First-principles data

Si(100)-(2×1) with the dangling bond of each dimer atom saturated by H, band of the symmetric C-H stretch of CH3 bonded to Si (3 modes per cell) at the reacting site after the step Si-H* + SiMe3(NMe2) → Si-SiMe3* + HNMe2, 1.2 nm² cell by PBEsol (remark: not checked against measurements; the product may have lower forms; rough, from few k-points) -> infrared intensity (per cell, summed over both in-plane directions) 6.9 km/mol
V_O + N near the interface of a-HfO2 on a-InGaZn4O7, 2.7 Å into the amorphous InGaZn4O7 from interface 1 by HSE06 (remark: one site in one model; this method missed its lab check) -> isotropic N-14 hyperfine coupling of the atom with the most spin (charge state +3) 25.3 MHz
Nb2B3 (Cmcm) by LAK (remark: not checked against measurements) -> product ρλ of resistivity and mean free path (constant mean free path, along a) 10.7 ×10⁻¹⁶ Ω m², product ρλ of resistivity and mean free path (constant mean free path, along b) 14.7 ×10⁻¹⁶ Ω m², product ρλ of resistivity and mean free path (constant mean free path, along c) 8.66 ×10⁻¹⁶ Ω m², product ρλ of resistivity and mean free path (constant mean free path, averaged over directions) 10.8 ×10⁻¹⁶ Ω m²
SiO2 on (001) silicon (model 3), O atom (bonded to 2 Si at 1.62 to 1.64 Å with an angle of 131°; 3.9 Å from the defect's centre; 1.7 Å into the Si from the interface) at a regular Si-Si bond with added H (charge 0; spin moment 1 μB; 0.5 Å into the Si from the interface) in a stack by HSE06 ΔSCF (remark: atoms' shifts narrowly missed their lab check; one small model of the interface; the mean of any spin-split line; the passivant doesn't stay bonded at the defect; the named bond stays whole, and another breaks) -> core-level O 1s binding-energy shift (relative to the same atom without the defect) 0.02 eV